Crystal, System, Method, Remark, Isotropic HFCC of ²⁹Si [MHz], ²⁹Si anisotropic HFCC A_aniso (A∥ = A_iso + 2A_aniso) [MHz]
diamond cubic silicon, "Zn_Si–C_Si complex, charge 0, spin 1, about C3v symmetry, nucleus: Si with 4 Si at 2.35 to 2.37 Å, 2.35 Å from the atom with the most spin, mean of 3 alike", HSE06 hybrid DFT, the isotropic part lacks core polarization, 4.06, -0.59
4H-silicon carbide, "Siᵢ defect, 4H polytype, charge -1, spin 1/2, about C1 symmetry, nucleus: Si with 2 C at 1.84 to 1.87 Å and 4 Si at 2.04 to 2.55 Å, part of the defect, 2.04 Å from the atom with the most spin", DD-PBE0 on HSE06 geometries, "this charge is never the stable one; rough, as it's sensitive to the k-mesh; the isotropic part lacks core polarization", 2.62, -5.01